clean Ru(0001) surface, surface Ru atom (bonded to 9 Ru, and to 2 C and Ru of the adsorbate; level with the adsorbate-free surface's top heavy atom) beside reacted tricarbonyl(1,3-cyclohexadiene)ruthenium (split into C8H8O2Ru (on Ru) and CO (on Ru)), areal coverage of 0.99 per square nanometer by RPBE ΔSCF on r2SCAN+rVV10 geometries (remark: its lab check passed, but had no case like this; other products may be lower) => core-level Ru 3d5/2 binding energy (from the Fermi level, calibrated to one measured line) 279.84 eV, core-level Ru 3d5/2 binding-energy shift (relative to the substrate's own line) -0.16 eV